Computed values

When gaseous WI⁻ (quintet, anion of: tungsten monoiodide) is calculated with B2GP-PLYP-D3(BJ)//ωB97X-D3(BJ) (remark: a ground state's spin is unsure), the relative electronic energy of the septet state (quintet = 0) is 0.13 eV.

We ran rev-vdW-DF2//r²SCAN+rVV10 on the reaction O-H* + HfCp(NMe2)3 → O-Hf(C5H5)(NMe2)2* + HNMe2 (HfCp(NMe2)3 = (cyclopentadienyl)tris(dimethylamido)hafnium) at a full inhibitor layer of CF3COOH (bound by CF3COOH + OH* → C2O2F3* + H2O; 4.2 per nm²) on amorphous HfO2 with 6.7 OH per nm² (1.19 nm² cell) (remark: not checked against measurements; a surface atom is drawn up, over an unknown barrier; one patch of a glass that a learned potential made) and found that its reaction energy from the separated reactants to the adsorbed products is -0.14 eV and its ΔE_rxn (separated reactants → separated products) is 0.26 eV.

We ran ωB97M-V//ωB97X-D3(BJ) on the gas-phase dissociative ionization e⁻ + Zr(MeCp)Me(OMe) → ZrMe(OMe)⁺ + MeCp + 2 e⁻ (remark: not checked against measurements) and found that its thermochemical onset at 0 K is 10.51 eV.

When the reaction MoCl5 → MoCl5* (between the inhibitors) at a full inhibitor layer of benzotriazole (bound by benzotriazole → C6H4N3* + ½ H2; 5.0 per nm²), less one molecule per cell, on bare TiN(100) surface (1.78 nm² supercell, gas pressure 10 Pa) is calculated with transition-state theory on r²SCAN+rVV10 (remark: not checked against measurements; from a constrained structure, not a true saddle; its electronic state is in doubt; the adsorbed precursor is ionized, so this holds only at about one per cell; the product can fall back, so it assumes a further step that takes 1 s; the top may be a constrained point on the way into the layer; with estimated vibrations), the lg(r_net / s⁻¹) per site, competing pathways excluded, T = 250 °C is -3.8, the lg(r_net / s⁻¹) per site, competing pathways excluded, T = 400 °C is -3.2 and the lg(r_net / s⁻¹) per site, competing pathways excluded, T = 550 °C is -3.7.

We ran r²SCAN+rVV10 on the 180° domain wall on (11-20) in wurtzite Al0.500Sc0.250Y0.250N (the armchair inversion boundary, one random arrangement of 240 sites) and found that its mean Al bond length inside a domain is 1.934 Å, its mean Sc bond length inside a domain is 2.114 Å, its mean Y bond length inside a domain is 2.284 Å, its Al mean bond length (domain wall) is 1.933 Å, its Sc mean bond length (domain wall) is 2.126 Å and its Y mean bond length (domain wall) is 2.314 Å.

We ran rev-vdW-DF2 on inward diffusion of H at the Al-terminated RuAl(100) surface (1.4 H atoms/nm², from its most stable site on the surface to that up to 2.15 Å deep) (remark: not checked against measurements) and found that its overall activation energy (no ZPE) is 1.27 eV, its zero-point vibrational energy (ZPVE) correction to the barrier height is 0.04 eV and its kinetic prefactor (300 °C) is 6.6e+12 s⁻¹.

We ran r²SCAN + T-matrix and Boltzmann transport on a substitutional Pd atom (Pd_C) in diamond (C) (q = +1, 1 unpaired spin, defect density 1e20 cm⁻³, without phonon-carrier scattering) (remark: this method missed its lab check on dopants that give free carriers; leaves out scattering by the defect's spin or reorientation; rough, as its spin state depends on the k-points) and found that its average inverse phonon lifetime due to defects at 4 THz is 220 ns⁻¹, its average inverse phonon lifetime due to defects at 6 THz is 440 ns⁻¹, its average inverse phonon lifetime due to defects at 8 THz is 58 ns⁻¹, its average inverse phonon lifetime due to defects at 12 THz is 100 ns⁻¹, its average inverse phonon lifetime due to defects at 16 THz is 150 ns⁻¹ and its average inverse phonon lifetime due to defects at 24 THz is 120 ns⁻¹.

When gaseous SbF3 (from the crystal with space group Ama2, 2 formula units per primitive cell) is calculated with rev-vdW-DF2 (remark: the crystal's bond lengths may be wrong, to judge by measurements), the μ is 3.85 D, the lowest harmonic frequency ω_min is 184 1/cm and the mean bond length ⟨d(Sb–F)⟩ is 1.916 Å.

When an O atom (bonded to 2 In and 1 Zn at 1.95 to 2.16 Å) in amorphous In-Ga-Zn oxide (In:Ga:Zn = 2:1:1) (defect-free, quenched sample 3) is calculated with r²SCAN with semicore states (remark: such values missed their lab check; a learned potential made the glass), the ¹⁷O quadrupole coupling C_Q (eQV_zz/h) is 2.10 MHz.

When the reaction Si-N + NH3 → Si-NH2 + H-N of one molecule with one Si-N bond in Hf₂Si₂O₅N₂ in the amorphous state (site-averaged over 3 representative bonds) is calculated with r²SCAN on r²SCAN+rVV10 geometries (remark: the same calculation in r2SCAN+rVV10 missed its lab check on reaction energies; a learned potential made the glass; the search is unsure in glasses with a metal; at some sites the attacked bond doesn't fully break), the overall reaction energy from the free gas molecule and guest-free glass to the product (negative if downhill) is 1.53 eV.

When trichloro(propyl)silane adsorbed on amorphous Al₂O₃ with 7.2×10¹⁴ OH/cm² (supercell area of 1.11 nm²) is calculated with transition-state theory on HSE06-D3(BJ)//r²SCAN+rVV10 (remark: not checked against measurements; includes a surface proton's move; one patch of a glass that a learned potential made; the slab has a lower form), the Arrhenius activation energy of molecular desorption at 250 °C is 0.92 eV, the log10 of the rate constant for non-dissociative desorption in s⁻¹ at 150 °C is 7.6, the log10 of the rate constant for non-dissociative desorption in s⁻¹ at 250 °C is 9.7, the log10 of the rate constant for non-dissociative desorption in s⁻¹ at 350 °C is 11.1 and the log10 of the rate constant for non-dissociative desorption in s⁻¹ at 450 °C is 12.1.

When atomic O adsorbed on Ru(0001) precovered with 1.3 dmpd per nm² (1.59 nm² cell, dmpd: 2,4-dimethylpentadienyl) is calculated with RPBE//rev-vdW-DF2 (remark: the same calculation in rev-vdW-DF2 missed its lab check on clean surfaces; the clean surface's cell may differ in width), the ΔΔE_ads vs. clean surface (positive = weaker binding) is 0.03 eV.